DFT results

an extra Fe atom in organosilicate glass (SiCOH) with CH2 as a quarter of its bridges (charge +1, Fermi level at mid-gap, mean over cells' lowest sites) was studied in PBEsol on r²SCAN geometries (remark: not checked against measurements; the glass is a bond-switching model), where its solution energy referenced to bulk Fe equals 4.10 eV and its solution energy with a gas-phase Fe atom as reference equals -1.56 eV.